Computed values

Calculations on KLaGeS4 in P21 with DFT-r2SCAN (remark: signs depend on the cell's orientation) yield a frequency-doubling coefficient d22 of 5.90 pm/V, a frequency-doubling coefficient d16 of -2.40 pm/V, a frequency-doubling coefficient d23 of -1.54 pm/V and a frequency-doubling coefficient d14 of -0.04 pm/V. With HSE06 with spin–orbit coupling, we obtain for holes in hexagonal rubidium yttrium telluride (RbYTe2) in P63/mmc a Seebeck coefficient α for a doping density of 1e+18/cm³ at 900 K of 578 μV/K, a Seebeck coefficient α for a doping density of 1e+19/cm³ at 900 K of 381 μV/K, a Seebeck coefficient α for a doping density of 1e+20/cm³ at 900 K of 191 μV/K and a Seebeck coefficient α for a doping density of 1e+21/cm³ at 900 K of 73 μV/K. With r²SCAN+rVV10, we obtain for GaTeS3 in P21/c (at 300 K) a Λ_median of heat-carrying phonons of 11 nm, a median heat-carrier speed of 1.5 km/s and a median phonon lifetime (heat-carrying modes) of 7.1 ps. With DFT-r2SCAN, we obtain for orthorhombic dimanganese boride (remark: may be too low, without LO-TO splitting) a max. phonon frequency of 634 cm-1.